Computed values

Nb₄W₂Ta₃Mo (Amm2, orthorhombic)
functional: DFT-r2SCAN
mean distance from Ta to its 8 nearest neighbours: 2.830 Å